Calculated properties

ωB97M-V//ωB97X-D3(BJ) predicts that gaseous SF4Br (name: bromotetrafluorosulfur) (remark: a species has a lower, rearranged form; the neutral has a lower form) has an E_cation(relaxed, weakly bound fragments) − E_cation(neutral geometry) of -2.47 eV and a ΔE_relax (anion, neutral geometry → anion geometry) of -2.32 eV. rev-vdW-DF2 gives the band of the O-H stretch of OH bonded to Si (2 modes per cell) at the reacting site before the step O-H* + SiHCl3 → O-SiHCl2* + HCl on amorphous SiO₂ surface with 4.1 OH groups per nm² (A_cell = 1.5 nm²) (remark: such values missed their lab check in r2SCAN+rVV10; one small patch, and a learned potential made the glass) an ω_harm (intensity-weighted mean) of 3716 cm^-1. ωB97M-V//ωB97X-D3(BJ) predicts that the gas-phase dissociation InMe2(OH)⁻ → InMe(OH)⁻ + CH3 (remark: not checked against measurements) has a ΔE_diss(0 K) of 1.42 eV. r²SCAN+rVV10 on rev-vdW-DF2 geometries gives an ordered monolayer of the thiol C8H18S (R-SH → RS* + ½ H2, R = octyl) on bare TiN(100) (4.48 molecules per nm², 2 per cell) (remark: this kind of calculation missed its lab check; such changes were mostly too negative) a work-function modification Δϕ due to the coating of 1.08 eV.